| formula | space group | system | method | result |
|---|---|---|---|---|
| Nb₅Ag | Cmmm | uniaxial [100] strain of +3% | SG4 | density of states within about 0.2 eV of the Fermi energy 0.952 states/eV per atom; strain-induced change in total energy 7.217 meV atom⁻¹; uniaxial stress (tension positive) 4.566 GPa |
| AgHg₂GaTe₄ | I-42m | -1.2% isotropic strain within the (001) plane | BEEF-vdW | strain-induced change in total energy 1.059 meV atom⁻¹; mean in-plane stress σ_∥ (positive = tensile) -0.396 GPa |
| InScTi₂Ag₂ | I4mm | - | HSE06 | net magnetic moment μ 0.5 μB/atom |
| Sn₃Se₄Te₂ | P-3m1 | - | vdW-DF2 | computed band gap E_g 0.0 eV |
| SrHfN2 | P4/nmm | - | HSEsol | computed band gap E_g 2.5 eV |
| MoVTe₄ | P-6m2 | uniaxial [1-100] strain of -3% | HSE06 | largest single-site spin moment (m_max) 1.431 μB |
| RuNiCu | I4mm | - | PBEsol | elastic Debye temperature θ_D 440.9 K |
| ReAl5 | Amm2 | - | r2SCAN | density of states within about 0.4 eV of the Fermi energy 0.198 states/eV per atom; ω_max(Γ) of the simulation cell 443.9 cm⁻¹ |
| Na₂Ga₂O₂SSe | Pm | - | TASK | electron band mass 0.35 m_0 |
| Au₂TiF₆ | P-31m | - | r2SCAN | computed minimum direct band gap 1.290 eV |
| Cd₂HgSTe₂ | Cm | - | TASK | electron band mass 0.11 m_0 |
| YCu₄Ga₂ | I4/mmm | - | PBEsol | density of states within about 0.2 eV of the Fermi energy 0.338 states/eV per atom; Hill shear modulus 49.99 GPa; polycrystalline Young's modulus (Hill) 131.8 GPa; single-crystal elastic constant C11 209.0 GPa; single-crystal elastic constant C12 92.16 GPa; single-crystal elastic constant C13 62.49 GPa |